Crystal	Symmetry	System	experimental value	Theory	Theoretical largest Eg near the Fermi energy [eV]	Theoretical occupied-unoccupied gap [eV]
bridgmanite (MgSiO3)	-	sulfur substitutional on oxygen (S_O) (4-fold site), 1 in 24	undoped MgSiO3 (enstatite, Pbca): band gap = 8.8 eV (300 K, normal-incidence specular reflectance)	HSE06	6.010	6.010
Al2MgO4 spinel	-	-	-	PBEsol	5.217	5.217
Y2O2BrI	P4mm	-	-	revM11	9.071	9.071
LaTaO4	Cmc21	-	-	PBEsol	3.379	3.379